{"compound": "copper substituted for silicon at the (101) twin boundary in MnP-structured NiSi", "system": "solute on the Si site 1.8 Å away from the interface plane, boundary area of 1.01 nm² per solute atom", "method": "DFT (r2SCAN)", "remark": "not checked against measurements", "segregation energy from substitutional solution in the NiSi bulk (negative when the solute is bound) [eV]": 0.12}
{"compound": "aluminum substituted on an Ni site at the coincidence interface of Pnma NiSi(010) with Ta-terminated TaN(0001) in the WC structure", "system": "1 solute per 1.42 nm², 5:19 surface unit cell match, twist angle 7.4°, TaN strain 3.5% and -3%", "method": "RPBE", "remark": "not checked against measurements; an idealized interface, with no sites tried inside the TaN", "segregation energy at the most stable site, relative to a substitutional site in bulk NiSi (negative = favorable segregation) [eV]": -1.65}